First-principles data

Within PBEsol on HSE06 geometries, Mn on the Ga site complexed with interstitial F in GaN (gallium(III) nitride) (charge +1, spin 1, about Cs symmetry, nucleus: Mn with 1 F at 1.85 Å and 4 N at 1.87 to 1.91 Å, part of the defect and with the most spin) (remark: transition-metal guests' couplings missed their lab check; may be spin-contaminated; the orbital term is left out, and may be large) is found to have an isotropic part of the manganese-55 hyperfine interaction of -96.6 MHz and a dipolar part T of the ⁵⁵Mn hyperfine interaction (A∥ = a$_{iso}$ + 2T) of 13.3 MHz. Within DD-PBE0 on HSE06 geometries, interstitial Mn in Ge (germanium) (at the measured lattice, charge +2, spin 5/2, about Td symmetry, nucleus: Mn with 10 Ge at 2.57 to 2.88 Å, part of the defect and with the most spin) (remark: transition-metal guests' couplings missed their lab check; the orbital term is left out, and may be large) is found to have an isotropic part of the manganese-55 hyperfine interaction of -72.8 MHz and a dipolar part T of the ⁵⁵Mn hyperfine interaction (A∥ = a$_{iso}$ + 2T) of 0.00 MHz. Mn on the La site in hexagonal lanthana (charge +1, spin 3/2, about Cs symmetry, nucleus: Mn with 4 O at 1.76 to 1.83 Å, part of the defect and with the most spin) was studied in DD-PBE0 on HSE06 geometries (remark: transition-metal guests' couplings missed their lab check; this charge is never the stable one; the orbital term is left out, and may be large), where its isotropic part of the manganese-55 hyperfine interaction equals -112 MHz and its dipolar part T of the ⁵⁵Mn hyperfine interaction (A∥ = a$_{iso}$ + 2T) equals -9.93 MHz.